According to r2SCAN+U, monoclinic Li4Ni3Ti3Sb2O16 (Cm) has a density of 4.83 g/cm^3 and a formation energy ΔEcp relative to the most competing phases of 24 meV per atom.
At the DFT (r2SCAN) level, the tetragonal Nb3WMo (001) surface (I4mm) shows a ΔE_ads of undissociated H2 at the r²SCAN level of -0.25 eV.
At the the study of adsorption in the RPA (on RPBE's orbitals and structures) level, the (001) surface of Zr2TiRh3 (Immm) shows an energy of on-top CO relative to the most favourable alternative site in the random-phase approximation of 0.21 eV.
At the r2SCAN0 level, Ba16O15F (Im-3m) shows a calculated band gap of 0.00 eV.
At the r2SCAN0 level, trigonal Ba9Ca17VO27 (P3m1) shows a density of 4.71 g/cm^3 and a formation energy ΔEcp relative to the most competing phases of 97 meV per atom.
According to r2SCAN+rVV10, monoclinic Li2In2GeSe6 (Cc) has a density of 4.63 g/cm^3, a formation energy ΔEcp relative to the most competing phases of 5 meV per atom and a cohesive energy of the solid of 3.44 eV atom⁻¹. When it is measured, the density is 4.642 g/cm³ (monoclinic, X-ray density).
At the r2SCAN+rVV10 level, the B1 CaO (100) surface shows a VBM depth below vacuum (semi-local functional) of 4.42 eV and a semi-local DFT electron affinity (EA) of 0.26 eV. Experiment gives CaO (Fm-3m) an electron affinity of 0.8 eV (approximate).
At the DFT (r2SCAN) level, Hf35As (P-6m2) (no spin) shows a calculated band gap of 0.00 eV.
At the r2SCAN+rVV10 level, trigonal Ca3Cu2Sn2P4 (P-3m1) shows a ΔEf of -0.81 eV atom⁻¹.
At the hybrid DFT (HSE06) level, monoclinic La4Al2O9 (P21/c) shows a ΔEf of -3.48 eV atom⁻¹.
At the DD-r2SCANH with spin-orbit coupling level, rhombohedral Ba2NCl (R-3m) shows a calculated band gap of 2.47 eV.
At the DFT (r2SCAN) level, Y15WPt16P16 (Fmm2) shows a magnetization M of 0.06 μB per atom.
At the r2SCAN+rVV10 level, the triclinic Sb7(PF6)F34 (-111) surface (P-1) shows a surface formation energy of 0.13 J m⁻².
According to DFT (r2SCAN), monoclinic Ti5Nb2Mo5 (C2/m) has an RMS Fermi velocity vF,rms of 3.06 10⁵ m/s, an ωp (E ∥ a) of 4.11 eV, a b-axis plasma frequency of 2.90 eV and a c-axis plasma frequency of 4.10 eV.
At the r2SCAN+rVV10 level, orthorhombic Ca3InP3 (Pnma) shows a compression modulus of 54 GPa.
At the DFT (r2SCAN) level, tetragonal Hg3BeTe4 (I-42m) shows a ΔEf of -0.25 eV atom⁻¹.
At the G0W0 with spin-orbit coupling level, Bi2Ti4O11 (C2/m) shows a calculated band gap of 3.79 eV. Experiment gives Bi2Ti4O11 (monoclinic, C2/c) an optical gap of 3.24 eV (powder, UV-Vis diffuse reflectance).
At the the study of doping limits (r2SCAN+rVV10, against HSE06's band edges) level, monoclinic Cu2CdGeSe3S (Cm) shows an EC − EF at the n-type doping limit of 0.37 eV, a p-type Fermi level limit above Ev of 0.06 eV and a doping limit (lesser of n-type and p-type) of 0.06 eV.
At the r2SCAN+U level, the orthorhombic NiTeO3 (001) surface (Pnma) shows a surface formation energy of 0.43 J m⁻².
According to hybrid DFT (HSE06), CuIn8As7S32 (I-4) has a calculated band gap of 1.00 eV.
According to r2SCAN+rVV10, the tetragonal Ga2SiTe (110) surface (I-42d) has a semi-local DFT electron affinity (EA) of 3.90 eV and a VBM depth below vacuum (semi-local functional) of 4.96 eV.
According to DFT (r2SCAN), trigonal BaPt2O6 (P-31m) has a Wulff-shape surface energy Σγ_hkl A_hkl/ΣA_hkl of 0.90 J m⁻², a flatness of the Wulff polyhedron of 1.385, an elongation ratio of the Wulff shape of 1, an equilibrium morphology sphericity of 0.92 and an E_f of a 5 nm nanoparticle of -1.038 eV atom⁻¹.
At the DFT (r2SCAN) level, cubic TiRh4In3 (Im-3m) shows an atomic volume of 16.0 Å^3/atom.
According to DFT (r2SCAN), the (201) surface of Nb6GaSn (Pm-3) has an E_vac − EF of 3.98 eV.